First-principles data

- CsClF₆ (112̄0) (R3̄m), thickness t = 8.6 Å: SG4 ionization energy 7.56 eV
- SrZrPI (R3m), (11-20) surface, 4.0 Å film: HSE06 hybrid DFT ionization energy 2.78 eV